| Formula | System | Theory | Remark | Result |
|---|---|---|---|---|
| the aqueous equilibrium [Hf(H3SiO4)(OH)3(H2O)2] ⇌ [Hf(H3SiO4)(OH)4(H2O)]⁻ + H⁺ | ligand, in any protonation state: silicate | r²SCAN-D4/SMD//B3LYP-D4 with no outer waters and a literature proton hydration energy | the same calculation in ωB97M-V/SMD missed its lab check; the method's mean absolute error on like measurements is 4.0 log units | pKa at 25 °C 7.4 |
| loss of H⁺ from [TeOF<sub>3</sub>(OH)<sub>2</sub>]⁻ to give [TeO<sub>2</sub>F<sub>3</sub>(OH)]²⁻ in aqueous solution | - | LC-ωPBE-D3(BJ)/SMD//B3LYP-D4 with no outer waters and a literature proton hydration energy | the same calculation in ωB97M-V/SMD missed its lab check; the method's mean absolute error on like measurements is 4.1 log units | pKa at 25 °C 10.9 |
| dissociation of [Y(OH)<sub>2</sub>(H<sub>2</sub>O)<sub>5</sub>]⁺ into [Y(OH)<sub>3</sub>(H<sub>2</sub>O)<sub>4</sub>] and H⁺ in aqueous solution | - | ωB97M-V/SMD//B3LYP-D4 with 12 explicit outer waters plus a DLPNO-CCSD(T) correction found without them | the same calculation in ωB97M-V/SMD missed its lab check; the method's mean absolute error on like measurements is 1.9 log units | pKa at 25 °C 11.1 |
| loss of H⁺ from the neutral complex [FeF<sub>3</sub>(H<sub>2</sub>O)<sub>3</sub>] to give [FeF<sub>3</sub>(OH)(H<sub>2</sub>O)<sub>2</sub>]⁻ in water | - | r²SCAN-D4/SMD//B3LYP-D4 with no outer waters and a literature proton hydration energy | the same calculation in ωB97M-V/SMD missed its lab check; the method's mean absolute error on like measurements is 4.0 log units | pKa at 25 °C 6.6 |
| the aqueous equilibrium [Ni(C2H8N2)(H2O)4]²⁺ ⇌ [Ni(C2H8N2)(OH)(H2O)3]⁺ + H⁺ | ligand, in any protonation state: ethylenediamine | r²SCAN-D4/SMD//B3LYP-D4 with no outer waters and a literature proton hydration energy | the same calculation in ωB97M-V/SMD missed its lab check; the method's mean absolute error on like measurements is 4.0 log units | pKa at 25 °C 12.0 |
| reversible dissociation of C<sub>5</sub>H<sub>8</sub>O<sub>2</sub>(aq) to C<sub>5</sub>H<sub>7</sub>O<sub>2</sub>⁻(aq) and H⁺(aq) | ligand, in any protonation state: acetylacetonate | DLPNO-CCSD(T)/CBS//B3LYP-D4 plus ωB97M-V/SMD solvation with no outer waters and a literature proton hydration energy | the same calculation in ωB97M-V/SMD missed its lab check; the method's mean absolute error on like measurements is 3.2 log units | pKa at 25 °C 15.4 |
| loss of H⁺ from [GeCl<sub>4</sub>(OH)(H<sub>2</sub>O)]⁻ to give [GeCl<sub>4</sub>(OH)<sub>2</sub>]²⁻ in aqueous solution | - | r²SCAN-D4/SMD//B3LYP-D4 with no outer waters and a literature proton hydration energy | the same calculation in ωB97M-V/SMD missed its lab check; the method's mean absolute error on like measurements is 4.0 log units | pKa at 25 °C 4.2 |
| loss of H⁺ from the neutral complex [CrO<sub>2</sub>(O<sub>2</sub>)(H<sub>2</sub>O)] to give [CrO<sub>2</sub>(O<sub>2</sub>)(OH)]⁻ in water | ligand, in any protonation state: peroxide | r²SCAN-D4/SMD//B3LYP-D4 with no outer waters and a literature proton hydration energy | the same calculation in ωB97M-V/SMD missed its lab check; the method's mean absolute error on like measurements is 4.0 log units | pKa at 25 °C -4.3 |
| dissociation of aqueous [Al(H<sub>3</sub>SiO<sub>4</sub>)(H<sub>2</sub>O)<sub>5</sub>]²⁺ into [Al(H<sub>3</sub>SiO<sub>4</sub>)(OH)(H<sub>2</sub>O)<sub>4</sub>]⁺ and H⁺ | ligand, in any protonation state: silicate | PBE0-D3(BJ)/SMD//B3LYP-D4 with no outer waters and a literature proton hydration energy | the same calculation in ωB97M-V/SMD missed its lab check; the method's mean absolute error on like measurements is 4.1 log units | pKa at 25 °C 1.9 |
| loss of H⁺ from the neutral complex [Ta(C<sub>2</sub>H<sub>3</sub>O<sub>2</sub>)(OH)<sub>4</sub>(H<sub>2</sub>O)] to give [Ta(C<sub>2</sub>H<sub>3</sub>O<sub>2</sub>)(OH)<sub>5</sub>]⁻ in water | ligand, in any protonation state: acetate | ωB97M-V/SMD//B3LYP-D4 with 12 explicit outer waters plus a DLPNO-CCSD(T) correction found without them | the same calculation in ωB97M-V/SMD missed its lab check; the method's mean absolute error on like measurements is 1.9 log units | pKa at 25 °C 3.8 |
| the aqueous equilibrium [Sn(H2O)6]⁴⁺ ⇌ [Sn(OH)(H2O)5]³⁺ + H⁺ | - | PBE0-D3(BJ)/SMD//B3LYP-D4 with no outer waters and a literature proton hydration energy | the same calculation in ωB97M-V/SMD missed its lab check; the method's mean absolute error on like measurements is 4.1 log units | pKa at 25 °C -15.7 |
| dissociation of [Hf(OH)<sub>2</sub>(H<sub>2</sub>O)<sub>6</sub>]²⁺ into [Hf(OH)<sub>3</sub>(H<sub>2</sub>O)<sub>4</sub>]⁺, H<sub>2</sub>O and H⁺ in water | - | r²SCAN-D4/SMD//B3LYP-D4 with 12 explicit outer waters | the same calculation in ωB97M-V/SMD missed its lab check; the method's mean absolute error on like measurements is 2.6 log units | pKa at 25 °C 0.4 |
| dissociation of [Al(SO<sub>4</sub>)(H<sub>2</sub>O)<sub>5</sub>]⁺ into [Al(SO<sub>4</sub>)(OH)(H<sub>2</sub>O)<sub>4</sub>] and H⁺ in aqueous solution | ligand, in any protonation state: sulfate | PBE0-D3(BJ)/SMD//B3LYP-D4 with 12 explicit outer waters | the same calculation in ωB97M-V/SMD missed its lab check; the method's mean absolute error on like measurements is 2.2 log units | pKa at 25 °C 5.4 |
| dissociation of aqueous [Pt(NH<sub>3</sub>)(H<sub>2</sub>O)<sub>3</sub>]²⁺ into [Pt(NH<sub>3</sub>)(OH)(H<sub>2</sub>O)<sub>2</sub>]⁺ and H⁺ | - | ωB97M-V/SMD//B3LYP-D4 with 12 explicit outer waters plus a DLPNO-CCSD(T) correction found without them | the same calculation in ωB97M-V/SMD missed its lab check; the method's mean absolute error on like measurements is 1.9 log units | pKa at 25 °C 2.4 |
| formation of neutral [BiCl<sub>2</sub>(OH)(H<sub>2</sub>O)<sub>2</sub>] from [BiCl<sub>2</sub>(H<sub>2</sub>O)<sub>6</sub>]⁺ in aqueous solution with release of H⁺ and 3 H<sub>2</sub>O | - | ωB97M-V/SMD//B3LYP-D4 with 12 explicit outer waters plus a DLPNO-CCSD(T) correction found without them | the same calculation in ωB97M-V/SMD missed its lab check; the method's mean absolute error on like measurements is 1.9 log units | pKa at 25 °C -1.2 |
| the aqueous equilibrium [Pd(OH)5(H2O)]⁻ ⇌ [Pd(OH)6]²⁻ + H⁺ | - | LC-ωPBE-D3(BJ)/SMD//B3LYP-D4 with no outer waters and a literature proton hydration energy | the same calculation in ωB97M-V/SMD missed its lab check; the method's mean absolute error on like measurements is 4.1 log units | pKa at 25 °C 11.2 |
| conversion of [Cu(NO<sub>3</sub>)(H<sub>2</sub>O)<sub>3</sub>] to [Cu(NO<sub>3</sub>)(OH)(H<sub>2</sub>O)]⁻ in water by H⁺ dissociation coupled with H<sub>2</sub>O elimination | ligand, in any protonation state: nitrate | PBE0-D3(BJ)/SMD//B3LYP-D4 with 12 explicit outer waters | the same calculation in ωB97M-V/SMD missed its lab check; the method's mean absolute error on like measurements is 2.2 log units | pKa at 25 °C 6.8 |
| aqueous equilibrium [La(H2O)9]³⁺ ⇌ [La(OH)(H2O)7]²⁺ + H2O + H⁺ | - | LC-ωPBE-D3(BJ)/SMD//B3LYP-D4 with no outer waters and a literature proton hydration energy | the same calculation in ωB97M-V/SMD missed its lab check; the method's mean absolute error on like measurements is 4.1 log units | pKa at 25 °C 12.1 |
| acid ionization reaction HSO<sub>3</sub>⁻(aq) ⇌ H⁺(aq) + SO<sub>3</sub>²⁻(aq) | ligand, in any protonation state: sulfite | ωB97M-V/SMD//B3LYP-D4 with 12 explicit outer waters plus a DLPNO-CCSD(T) correction found without them | the method's mean absolute error on like measurements is 1.0 log units | pKa at 25 °C 6.9 |
| reversible dissociation of C<sub>8</sub>H<sub>6</sub>O<sub>4</sub>(aq) to C<sub>8</sub>H<sub>5</sub>O<sub>4</sub>⁻(aq) and H⁺(aq) | ligand, in any protonation state: phthalate | PBE0-D3(BJ)/SMD//B3LYP-D4 with 12 explicit outer waters | the method's mean absolute error on like measurements is 1.6 log units | pKa at 25 °C 1.4 |
| ionization equilibrium [Cu(H<sub>3</sub>SiO<sub>4</sub>)(H<sub>2</sub>O)<sub>5</sub>]⁺ ⇌ H⁺ + [Cu(H<sub>3</sub>SiO<sub>4</sub>)(OH)(H<sub>2</sub>O)<sub>3</sub>] + H<sub>2</sub>O in aqueous media | ligand, in any protonation state: silicate | ωB97M-V/SMD//B3LYP-D4 with 12 explicit outer waters | this method missed its lab check; the method's mean absolute error on like measurements is 1.6 log units | pKa at 25 °C 8.3; standard Gibbs energy of reaction at 25 °C 47.4 kJ/mol |
| aqueous-phase conversion of [WOF<sub>5</sub>]⁻ to [WOF<sub>5</sub>(OH)]²⁻ that consumes H<sub>2</sub>O and liberates H⁺ | - | DLPNO-CCSD(T)/CBS//B3LYP-D4 plus ωB97M-V/SMD solvation with no outer waters and a literature proton hydration energy | the same calculation in ωB97M-V/SMD missed its lab check; the method's mean absolute error on like measurements is 4.4 log units | pKa at 25 °C 14.1 |
| loss of H⁺ from [SeO<sub>3</sub>(OH)]⁻ to give [SeO<sub>4</sub>]²⁻ in aqueous solution | - | ωB97M-V/SMD//B3LYP-D4 with no outer waters and a literature proton hydration energy | this method missed its lab check; the method's mean absolute error on like measurements is 4.1 log units | pKa at 25 °C 3.7; standard Gibbs energy of reaction at 25 °C 21.2 kJ/mol |
| dissociation of [Mg(H<sub>2</sub>PO<sub>4</sub>)(H<sub>2</sub>O)<sub>5</sub>]⁺ into [Mg(HPO<sub>4</sub>)(H<sub>2</sub>O)<sub>5</sub>] and H⁺ in aqueous solution | ligand, in any protonation state: phosphate | PBE0-D3(BJ)/SMD//B3LYP-D4 with 12 explicit outer waters | the same calculation in ωB97M-V/SMD missed its lab check; the method's mean absolute error on like measurements is 2.2 log units | pKa at 25 °C 2.9 |
| aqueous equilibrium [Fe(C2H7NO)(H2O)5]³⁺ ⇌ [Fe(C2H6NO)(H2O)4]²⁺ + H2O + H⁺ | ligand, in any protonation state: ethanolamine | ωB97M-V/SMD//B3LYP-D4 with no outer waters and a literature proton hydration energy | this method missed its lab check; the method's mean absolute error on like measurements is 4.1 log units | pKa at 25 °C -3.7; standard Gibbs energy of reaction at 25 °C -21.1 kJ/mol |
| the aqueous equilibrium [HfF(OH)3(H2O)2] ⇌ [HfF(OH)4(H2O)]⁻ + H⁺ | - | r²SCAN-D4/SMD//B3LYP-D4 with no outer waters and a literature proton hydration energy | the same calculation in ωB97M-V/SMD missed its lab check; the method's mean absolute error on like measurements is 4.0 log units | pKa at 25 °C 8.6 |
| loss of H⁺ from the neutral complex [TiF<sub>2</sub>(OH)<sub>2</sub>(H<sub>2</sub>O)<sub>2</sub>] to give [TiF<sub>2</sub>(OH)<sub>3</sub>(H<sub>2</sub>O)]⁻ in water | - | LC-ωPBE-D3(BJ)/SMD//B3LYP-D4 with no outer waters and a literature proton hydration energy | the same calculation in ωB97M-V/SMD missed its lab check; the method's mean absolute error on like measurements is 4.1 log units | pKa at 25 °C 9.2 |
| conversion of [Y(OH)<sub>3</sub>(H<sub>2</sub>O)<sub>4</sub>] to [Y(OH)<sub>4</sub>(H<sub>2</sub>O)<sub>2</sub>]⁻ in water by H⁺ dissociation coupled with H<sub>2</sub>O elimination | - | ωB97M-V/C-PCM//B3LYP-D4 with no outer waters and a literature proton hydration energy | the same calculation in ωB97M-V/SMD missed its lab check | pKa at 25 °C 10.4 |
| dissociation of [Al(C<sub>6</sub>H<sub>6</sub>O<sub>7</sub>)(H<sub>2</sub>O)<sub>3</sub>]⁺ into [Al(C<sub>6</sub>H<sub>5</sub>O<sub>7</sub>)(H<sub>2</sub>O)<sub>3</sub>] and H⁺ in aqueous solution | ligand, in any protonation state: citrate | ωB97M-V/SMD//B3LYP-D4 with 12 explicit outer waters | this method missed its lab check; the method's mean absolute error on like measurements is 1.6 log units | pKa at 25 °C 3.5; standard Gibbs energy of reaction at 25 °C 20.1 kJ/mol |
| aqueous-phase conversion of [AsO<sub>2</sub>(HO<sub>2</sub>)<sub>2</sub>]⁻ to [AsO<sub>2</sub>(HO<sub>2</sub>)<sub>2</sub>(OH)]²⁻ that consumes H<sub>2</sub>O and liberates H⁺ | ligand, in any protonation state: peroxide | r²SCAN-D4/SMD//B3LYP-D4 with 12 explicit outer waters | the same calculation in ωB97M-V/SMD missed its lab check; the method's mean absolute error on like measurements is 2.6 log units; a structure keeps a stray imaginary mode | pKa at 25 °C 7.3 |
| conversion of [MnCl<sub>2</sub>(H<sub>2</sub>O)<sub>4</sub>] to [MnCl<sub>2</sub>(OH)(H<sub>2</sub>O)<sub>2</sub>]⁻ in water by H⁺ dissociation coupled with H<sub>2</sub>O elimination | - | r²SCAN-D4/SMD//B3LYP-D4 with 12 explicit outer waters | the same calculation in ωB97M-V/SMD missed its lab check; the method's mean absolute error on like measurements is 2.6 log units | pKa at 25 °C 10.3 |
| dissociation of [Cu(C<sub>2</sub>H<sub>8</sub>N<sub>2</sub>)(H<sub>2</sub>O)]⁺ into [Cu(C<sub>2</sub>H<sub>8</sub>N<sub>2</sub>)(OH)] and H⁺ in aqueous solution | ligand, in any protonation state: ethylenediamine | PBE0-D3(BJ)/SMD//B3LYP-D4 with 12 explicit outer waters | the same calculation in ωB97M-V/SMD missed its lab check; the method's mean absolute error on like measurements is 2.2 log units | pKa at 25 °C 6.8 |